When Mg2AsI (P3m1) (-2.25% biaxial strain in the (10-10) plane) is calculated with GW (G0W0 from PBE), the computed bandgap energy is 2.43 eV.

We ran PBE+D3(BJ) on Ta2PdS6 (C2/m) (+3% [010] uniaxial strain) and found that its electronic DOS in a window of about ±0.2 eV centered on the Fermi energy is 0.094 states/eV per atom, its strain-induced change in total energy is 8.742 meV/atom and its σ (uniaxial, tension positive) is 5.143 GPa.

We ran PBEsol on TiHf2VO8 (P2) and found that its V-site bond length averaged over the 6 nearest neighbours is 1.935 angstrom.

We ran PBEsol on PbVO3 (P4mm) (↑↓↑↓ spin stacking of (100) planes) and found that its density is 7.663 g/cm^3 and its average nearest-neighbour interatomic distance is 1.928 angstrom.

When Ti3Cu2Al (Pmmn) (+2.4% [010] uniaxial strain) is calculated with LDA, the electronic DOS in a window of about ±0.4 eV centered on the Fermi energy is 0.622 states/eV per atom, the strain-induced change in total energy is 1.813 meV/atom and the σ (uniaxial, tension positive) is 2.076 GPa.

We ran r²SCAN+rVV10 on InS (C2/m) (-0.5% biaxial strain in the (001) plane) and found that its hole effective mass (harmonic mean over directions) is 0.394 m0, its strain-induced change in total energy is 0.282 meV/atom and its average in-plane stress (σ_xx + σ_yy)/2 (tensile > 0) is -0.386 GPa.

When TaRuCoAl (P4mm) (at 6 GPa) is calculated with PBEsol, the electronic DOS in a window of about ±0.2 eV centered on the Fermi energy is 0.569 states/eV per atom and the avg. Fermi velocity v_F is 3.374 10⁵ m/s.

When Sr2TiSnO6 (P4/mmm) (at 9 GPa) is calculated with rigid-ion Morse (force field), the lowest zone-center optical phonon frequency (negative if imaginary) is -57.89 cm-1.

When PtPdSi2 (P21/m) is calculated with LAK, the electronic DOS in a window of about ±0.2 eV centered on the Fermi energy is 0.248 states/eV per atom.

We ran PBEsol on HgMgSeTe (R3m) and found that its heat of formation is -0.49 eV/atom.

When Ni6BSn2 (P-62m) is calculated with MACE-MPA-0 (machine-learned potential), the cell volume per atom is 12.6 Å^3/atom.

When LuBa2Cu3O6 (P4/mmm) (+0.8% [001] uniaxial strain) is calculated with PW91 (remark: doubtful), the electronic DOS in a window of about ±0.4 eV centered on the Fermi energy is 0.270 states/eV per atom.